DD-PBE0 on HSE06 geometries gives the hafnium-calcium pair (Hf$_{Y}$–Ca$_{Y}$) in cubic Y$_2$O$_3$ (charge -1, spin 1/2, on the Y site with 6 O at a mean 2.28 Å and the Y site with 6 O at a mean 2.28 Å, about C1 symmetry, nucleus: Y with 6 O at 2.24 to 2.38 Å, 3.79 Å from the atom with the most spin) (remark: hardly checked against measurements for such a metal; the orbital term is left out, and may be large; the isotropic part lacks core polarization) an isotropic HFCC of ⁸⁹Y of -21.2 MHz and an A$_{dip}$(⁸⁹Y) (A∥ = A$_{iso}$ + 2A_dip) of -2.69 MHz.